Computed values

Q: What does PBEsol give for tetragonal Mg2ScPd3 (P4/mmm) (+1.5% uniaxial strain along [110])?
A: The mean atomic volume is 16.3 A^3/atom.

Q: What does PBEsol give for rhombohedral CaLaAsS (R3m)?
A: The mean atomic volume is 25.9 A^3/atom.

Task: estimate the GAM result for orthorhombic TlHBr (Immm).
Answer: static dielectric constant κ 12.0

Task: estimate the TM result for orthorhombic RuZn3 (Pmmm) (remark: doubtful: the cell isn't fully relaxed).
Answer: electronic DOS in a window of about ±0.2 eV centered on the Fermi energy 0.695 states/eV per atom and Fermi velocity averaged over the Fermi surface 4.063 10⁵ m/s

Task: estimate the r2SCAN result for monoclinic CsRbPb2STe2 (Cm).
Answer: D_calc 5.041 g/cc, mean nearest-neighbour distance 3.061 Å, lattice constant a 15.71 Å, cell parameter along the b axis 5.230 Å, lattice constant c 8.565 Å and interaxial angle β in the conventional cell 120.5 degrees

Q: What does PBEsol+D3(BJ) give for triclinic Au2Al2S2TeSe (P1)?
A: The average electron effective mass is 0.61 m₀.

Q: What does PBEsol give for D022-Mn3Ga (I4/mmm) (+2% uniaxial strain along [001])?
A: The lowest optical phonon frequency at Γ (imaginary shown as negative) is 162.1 cm-1.

Task: estimate the PBEsol result for AgSn2 (I4/mcm).
Answer: mean atomic volume 23.0 A^3/atom